First-principles data

Q: What does r2SCAN+rVV10 give for RbPb₃Cl₇ [C2/m]?
A: The occupied Cl 3p band center relative to the valence band maximum is -1.75 eV.

Task: estimate the r2SCAN+U result for KCeMgBr₆ [P3̄1c].
Answer: occupied Br 4p band center relative to the valence band maximum -2.33 eV

Task: estimate the r2SCAN+rVV10 result for In₂Te₂Se [I4₁md].
Answer: occupied Te 5p band center relative to the valence band maximum -2.21 eV, Se 4p PDOS per atom integrated over occupied states 4.6 and occupied Se 4p band center relative to the valence band maximum -1.92 eV

Q: What does r2SCAN+rVV10 give for Li2PbTcCl8 [P-1]?
A: The occupied Cl 3p band center relative to the valence band maximum is -2.15 eV.

Q: What does r2SCAN+rVV10 give for CdGa₂I₂Br₂ [C2/m]?
A: The occupied I 5p band center relative to the valence band maximum is -1.81 eV, the Br 4p PDOS per atom integrated over occupied states is 5.4 and the occupied Br 4p band center relative to the valence band maximum is -2.60 eV.

Q: What does r2SCAN+rVV10 give for KAg2PSe3S [Cm]?
A: The occupied Se 4p band center relative to the valence band maximum is -3.27 eV, the S 3p PDOS per atom integrated over occupied states is 4.7 and the occupied S 3p band center relative to the valence band maximum is -3.84 eV.

Q: What does r2SCAN+rVV10 give for Ba₃Ge₂As₄ [C2/c]?
A: The occupied As 4s band center relative to the valence band maximum is -9.67 eV, the As 4p PDOS per atom integrated over occupied states is 4.3 and the occupied As 4p band center relative to the valence band maximum is -1.51 eV.

Task: estimate the r2SCAN+rVV10 result for LuSeBr [Pmmn].
Answer: occupied Br 4p band center relative to the valence band maximum -2.45 eV